1. GaInSe2 [#186], freestanding sheet, 3 monolayers: HSE06@PBE (remark: doubtful) CBM depth below vacuum 4.61 eV
2. theta-alumina (001) surface, film 10.9 angstroms in thickness: HSE06 CBM depth below vacuum 3.28 eV [measured: Al2O3 (amorphous): electron affinity 3 eV]
3. NiIBr [#160], freestanding sheet, 1 ML: LDA (remark: doubtful) CBM depth below vacuum 4.95 eV
4. hexagonal Na3Bi [P63/mmc], (0001) surface, 4.8 Å film: PBEsol CBM depth below vacuum 2.60 eV
5. ilmenite CdSnO3 [R-3], (11-20) surface, 11.0 Å film: PBEsol CBM depth below vacuum 5.74 eV
6. AlGaS3 (100) surface [#12], film 7.6 angstroms in thickness: HSE06@PBE CBM depth below vacuum 5.09 eV
7. Bi2O2Se (bismuth oxyselenide) [#139], (101)-oriented surface, film 11.1 angstroms in thickness: PBEsol CBM depth below vacuum 3.30 eV
8. 2H-SiGe (10-10) surface, film thickness: 6.8 Å, termination: H: PBEsol CBM depth below vacuum 3.56 eV
9. TeSe (100) surface [#5], film 16.5 angstroms in thickness: PBE CBM depth below vacuum 4.69 eV
10. AlInSb2 (11-20) surface [#160], film 4.5 angstroms in thickness: LDA CBM depth below vacuum 4.00 eV
11. Ga2PBi (11-20) surface [#160], film 8.4 angstroms in thickness: PBE CBM depth below vacuum 3.81 eV
12. alpha-lead(II) oxide, freestanding sheet, 3 monolayers: r²SCAN+rVV10 CBM depth below vacuum 2.41 eV
13. ScGaN2 (11-20) surface [#160], film 9.9 angstroms in thickness: PBEsol CBM depth below vacuum 2.58 eV
14. HfS3 (hafnium trisulfide) [#11], freestanding sheet, 1 ML: optB88-vdW CBM depth below vacuum 4.92 eV
15. MgCaGe (110) surface [#216], film 19.2 angstroms in thickness: PBE CBM depth below vacuum 3.02 eV
16. P (phosphorus), Sb at a substitutional site (SbP) in a sheet, site fraction 1/32: PBEsol (remark: doubtful) CBM depth below vacuum 4.40 eV
17. InTe [R3m], sheet, 2 layers: PBEsol+D3(BJ) CBM depth below vacuum 4.13 eV
18. beta-germanium nitride (0001) surface [#176], film 4.7 angstroms in thickness: PBEsol CBM depth below vacuum 5.82 eV
19. GeBiSbTe4 [R3m], sheet, 2 layers: optB86b-vdW (remark: doubtful) CBM depth below vacuum 4.31 eV
20. InScYN3 (010) surface [#44], film 9.4 angstroms in thickness: HSE03 CBM depth below vacuum 2.15 eV
21. corundum-type In2O3 [R-3c], (0001) surface, 4.9 Å film: r2SCAN CBM depth below vacuum 4.05 eV [measured: In2O3 (Ia-3): electron affinity 4.3 eV]
22. rhombohedral antimony telluride, freestanding sheet, 3 monolayers: r2SCAN CBM depth below vacuum 4.25 eV
23. wurtzite copper(I) chloride (10-10) surface, film 13.2 angstroms in thickness: vdW-DF CBM depth below vacuum 4.26 eV
24. PtSnSe4 [#12], freestanding sheet, 2 monolayers: HSEsol CBM depth below vacuum 4.78 eV